DFT results

With LDA, we obtain for the (100) face of NbTa<sub>2</sub>Si<sub>2</sub> [P4/mbm] (6.7 Å film) (remark: doubtful: it includes the strain energy of another functional's geometry) a γ<sub>surf</sub> of 2.97 J/m².

Calculations on a neutral vacancy on the Au sublattice (site 2 of 4) in Sn<sub>4</sub>CuAu<sub>3</sub> [P-3m1] (48-atom cell) with r2SCAN+SOC yield an average DOS within approximately ±0.4 eV of the Fermi level of 0.347 states/eV per atom.

Measurements on bulk Al2Se3 (defect wurtzite, P63mc) find a band gap of 3.1 eV (300 K). With sX-LDA, we obtain for a free-standing 2D crystal of Al<sub>2</sub>Se<sub>3</sub> [P3m1] (2 layers) (remark: doubtful: the gap is so narrow that the bands may be crossed or inverted) a calculated E<sub>g</sub> of 0.08 eV.

Calculations on a neutral vacancy on the Pt sublattice in Ni<sub>2</sub>PtSi<sub>3</sub> [R3m] (24-atom cell) with PBEsol yield an average DOS within approximately ±0.4 eV of the Fermi level of 0.408 states/eV per atom.

With r2SCAN, we obtain for Sc2InN [P63/mmc] an E<sub>form</sub> of -1.35 eV/atom.

Calculations on a substitutional Re impurity at the W site in Al<sub>5</sub>W [P6<sub>3</sub>22] (1 in 6) with r2SCAN yield an energy of substitution of -0.38 eV.

With PET-OMAD-S (machine-learned potential), we obtain for the (100) surface of Cs2PbCl2Br2 [I4/mmm] (14.0 Å film) a γ<sub>surf</sub> of 0.10 J/m².

Measurements on AlCu2 (γ) find a formation enthalpy of -0.238 eV/atom. With HSE06, we obtain for AlCu<sub>2</sub> [P-3m1] (remark: doubtful: it includes the strain energy of another functional's geometry) an E<sub>form</sub> of -0.22 eV/atom.

With r2SCAN+rVV10, we obtain for Mo substituting for Mn in CrMnPd6 [P4/mmm] (1 in 4) an average DOS within approximately ±0.4 eV of the Fermi level of 0.984 states/eV per atom, a DOS spin polarization near E<sub>F</sub> of 30.25 %, a M<sub>tot</sub> per cell of 26.7 μB and a max. atomic spin moment m<sub>s</sub> of 4.298 μB.

Calculations on a substitutional Cl impurity at the S site in Sc<sub>2</sub>S [P6<sub>3</sub>mc] (1 in 8) with r2SCAN+D3(BJ)-ATM (remark: doubtful: the average over energy may be far from the value at the Fermi level itself, and can even change the other way) yield an average DOS within approximately ±0.4 eV of the Fermi level of 0.908 states/eV per atom.

Calculations on the (110) face of PtRhMnMg [F-43m] (4.3 Å film) with HSE06 (remark: doubtful: it includes the strain energy of another functional's geometry) yield a γ<sub>surf</sub> of 1.70 J/m².

Calculations on a neutral Fr-on-Rb antisite in FrRb2Ag3Sb2 [R-3m] (32-atom cell, from the pure elements) with r2SCAN yield an E<sub>f</sub> of 0.20 eV.

Calculations on SnHgCu<sub>2</sub>SeS<sub>3</sub> [Cm] with PBEsol yield an E<sub>form</sub> of -0.33 eV/atom.

Calculations on a neutral W vacancy in WRuNi2 [P4/mmm] (32-atom cell) with r2SCAN yield an average displacement of first-nearest-neighbor atoms away from the defect site of -0.007 Å and a maximum displacement of a host atom from its unrelaxed position of 0.057 Å.

With r2SCAN, we obtain for ZnAuPdSc [F-43m] an E<sub>form</sub> of -0.72 eV/atom.

Calculations on the (11-20) face of ZnKP [P6<sub>3</sub>/mmc] (10.1 Å film) with PBEsol yield an ionization energy of 3.99 eV.

Calculations on Sn<sub>2</sub>MnSbO<sub>8</sub> [Cmmm] with AM05 yield an average DOS within approximately ±0.4 eV of the Fermi level of 0.144 states/eV per atom, a DOS spin polarization near E<sub>F</sub> of 97.74 % and a max. atomic spin moment m<sub>s</sub> of 3.625 μB.

Calculations on a substitutional Ce impurity at the Y site in B1 YN (1 in 16) with HSE06 (remark: doubtful: it includes the strain energy of another functional's geometry) yield an energy of substitution of 0.24 eV.

Calculations on the (10-10) surface of Rh2Ni [P-3m1] (4.6 Å film) with PBEsol yield an average nearest-neighbor distance of 2.406 Å, a film thickness t from the outermost nuclear positions of 3.523 Å and a shortest interatomic distance of 2.315 Å.

With HSE06, we obtain for a neutral As vacancy in Hf6GeAs2 [P31m] (27-atom cell) an average DOS within approximately ±0.4 eV of the Fermi level of 0.397 states/eV per atom.

Calculations on InAl<sub>11</sub>P<sub>2</sub>Sb<sub>10</sub> [Amm2] with N12-SX (remark: doubtful: it includes the strain energy of another functional's geometry) yield an energy of mixing ΔE<sub>mix</sub> (reference states: In<sub>6</sub>PSb<sub>5</sub> and Al<sub>6</sub>PSb<sub>5</sub>, both in space group Pmm2) of -0.448 meV/atom.

With RS-DDH, we obtain for a substitutional Se impurity at the O site (next to 2 Si) in K2NiF4-type Ca<sub>2</sub>SiO<sub>4</sub> [I4/mmm] (2.78% Se) a calculated maximum gap around the Fermi energy of 6.208 eV and a calculated E<sub>LUMO</sub> − E<sub>HOMO</sub> of 6.208 eV.

Calculations on Br substituting for Se (site 1 of 3) in Sc4SSe5 [C2/m] (1 in 15) with LDA yield an average DOS within approximately ±0.4 eV of the Fermi level of 0.095 states/eV per atom.

With PET-MAD-S 1.6 (machine-learned potential), we obtain for Cs2WOBr2Cl3 [Fmm2] a polycrystalline transverse sound velocity of 1.200 km s⁻¹ and a θ<sub>D</sub> from elastic constants of 126.0 K.